Computed values

formula; space group; system; measured; method; remark; average electron effective mass [m_0]
C5H10N10O2; No. 2; -; -; rVV10; doubtful: the cell isn't fully relaxed; 6.43
MnZnGa4O8; No. 216; -; -; DFT-r2SCAN; -; 0.25
NaCa4Ta3O12; No. 229; -; -; DFT-r2SCAN; -; 0.73
InGa4P2As3; Imm2; -; -; r2SCAN+rVV10; -; 0.07
Mg3HgTeSe3; Imm2; -; -; PBEsol+D3(BJ); -; 0.14
SrBi2PbO6; R3; -; -; SCAN; doubtful; 3.45
Cs4RbKSb2; No. 189; -; -; DFT-r2SCAN; -; 0.20
sulphur; No. 63; at 3 GPa; -; TASK; doubtful; 0.60
Si2C3; No. 12; -1% uniaxial strain along [100]; -; GLLB-SC; -; 0.61
LiVRhTl; No. 216; on the lattice of LiTaRhTl; -; DFT-HSE06; -; 4.23
C8H12O4; P-1; -; -; r2SCAN+D3(BJ)-ATM; doubtful; 4.50
1T-tin(IV) selenide; No. 164; -; electron mass = 0.4 m_e (trigonal); r2SCAN+rVV10; -; 0.32
SrPdCl6; No. 166; -; -; GLLB-SC; doubtful; 0.35
Cs2Ag2ZrSe4; C2; -; -; DFT-r2SCAN; -; 1.74
BaSiBr6; No. 225; -; -; DFT-HSE06; -; 0.44
Mo3S4Se2; No. 8; -; -; r2SCAN+D3(BJ); doubtful; 0.65
Na2AlBSe4; I-4; -; -; r2SCAN+D3(BJ); -; 0.24
KBa2O6I; No. 148; -0.8% uniaxial strain along [11-20]; -; DFT-PBEsol; -; 0.62
BeMg7S6Se2; No. 156; -; -; r2SCAN+rVV10; -; 0.27
HfV2WO10; P4; at 10 GPa; -; SCAN; doubtful; 1.41
Ta3NbO10; Cm; -1.6% biaxial strain in the (001) plane; -; DFT-PBEsol; -; 0.73
C16H14IN3S2; No. 1; at 3 GPa; -; HSE06+D3(BJ); -; 2.62
LiAuAl2Se4; I-42m; -; -; DFT-PBEsol; -; 0.18
Pb2Mg6Se4Te3S; Fmm2; -3% biaxial strain in the (001) plane, other dimensions held; -; PBEsol+D3(BJ); -; 0.36